Within vdW-DF3-opt2, CoTa₂ (I4/mcm) is found to have a density of states N(E) averaged over approximately EF ± 0.4 eV of 0.918 states/eV per atom.